Computed values

## La4InAl3N8 in P3121
hybrid DFT (HSE06) results
total (electronic + ionic) dielectric constant: 20.8

## Na2TaNbO4 in P-6m2
DFT (r2SCAN) results
modulus of rigidity (G): 106 GPa
elastic modulus (E): 263 GPa

## LiNbO3 in P31c
hybrid DFT (HSE06) results
calculated min. direct gap: 4.64 eV
volumetric mass density: 4.66 g/cm³
expt.: LiNbO3 (R3c): smallest direct gap = 3.9 eV (single crystal, 298 K, direct transition); LiNbO3 (trigonal 3m, R3c): density = 4.64 g/cm³ (single crystal)

## SrCo12B6 in R-3m, compare: mixture
BEEF-vdW against the same mixture relaxed again results
E(compound) − E(competing-phase mixture) in BEEF-vdW: -2 meV atom⁻¹

## VO2F in Cc
DFT (r2SCAN) results
max. k_t²: 46.3 %
largest d_33 over all crystal orientations: 43.3 pC/N
piezoelectric coefficient e_33 along the direction of its maximum: 4.18 C/m²
maximum effective transverse piezoelectric coefficient e31,f: 2.40 C/m²
largest g_33 over all crystal orientations: 288.3 mV m/N
maximum piezoelectric energy-harvesting FOM (e31,f)²/(ε_0ε_r): 22.9 GPa

## Cs4Hg3ZnIn4Te12 in C2/c
hybrid DFT (HSE06) results
calculated min. direct gap: 1.82 eV

## Sr4Sb2Se in Pbam
hybrid DFT (HSE06) results
HSE06 minimum same-k energy spacing from the lowest conduction band to the next near the conduction band minimum (up to 5 eV): 0.60 eV
HSE06 max(m*_DOS,e, m*_DOS,h): 1.19 m_0

## CuNb3O8 in P-1
DFT (PBEsol) results
modulus of rigidity (G): 46 GPa
elastic modulus (E): 127 GPa

## Mg2TiO3 in R-3m
DFT (r2SCAN) results
K_0: 194 GPa

## Sc4Ti3O12 in P-1
DFT (r2SCAN) results
cell volume per atom: 10.7 A^3/atom

## Sc3MoN4 in P2/c
Meep, on r2SCAN with the gap of HSE06 results
extinction ratio of the wire grid at 365 nm: 21.3 dB
wire-grid polarizer transmittance at 365 nm: 65 %

## KBiTe2 in R-3m, temperature: 600, bands: hse06, carriers: holes, doping: 19
AMSET without the carriers' screening of phonons (r2SCAN's bands fitted to HSE06's, with spin-orbit coupling) results
μ_p at 600 K from AMSET: 3 cm²/(V s)
second-best-axis μ_p at 600 K computed with AMSET: 4 cm²/(V s)
POP share of the total hole scattering rate at 600 K (pure crystal): 95 %
hole POP scattering rate at 600 K (undoped crystal): 449.0 per ps
hole mobility at p = 10¹⁹ cm⁻³ and 600 K (AMSET): 2 cm²/(V s)
AMSET electrical conductivity at 600 K for a hole concentration of 10¹⁹ cm⁻³: 4 S/cm

## RaPbF6 in R-3
DD-r2SCANH with spin-orbit coupling results
minimum direct energy gap less the fundamental gap with the dielectric-dependent hybrid DD-r²SCANH: 0.22 eV

## ScAlCO in P-3m1
HSE06 with spin-orbit coupling where it matters, at 300 K results
HSE06 electron DOS mass: 1.72 m_0

## HfMoC2 in R-3m
a learned potential, on a structure that the potential relaxed and DFT didn't results
volume of the MLFF-optimized structure without DFT optimization: 11.18 A^3/atom
MLIP formation energy (MLIP-relaxed structure, no DFT relaxation): -0.548 eV/atom
MLP-predicted formation energy with respect to competing phases for a structure relaxed by the MLP only, without DFT: 94 meV atom⁻¹

## CuBe4CoO6 in R-3m
r2SCAN+U results
net magnetization: 0.00 μB/atom